When intermetallic HfZrFeCo (F-43m) is calculated with r²SCAN, the magnitude of the Hf spin magnetic moment with spin-orbit coupling is 0.31 μ_B, the magnitude of the Zr spin magnetic moment with spin-orbit coupling is 0.34 μ_B, the magnitude of the Fe spin magnetic moment with spin-orbit coupling is 1.35 μ_B, the magnitude of the Co spin magnetic moment with spin-orbit coupling is 1.32 μ_B and the total spin magnetic moment with spin-orbit coupling is 1.25 μB per formula unit.
When KAgFe2Cl8 (P-3m1) is calculated with r²SCAN+U+rVV10, the total magnetic moment per atom is 0.00 μB/atom.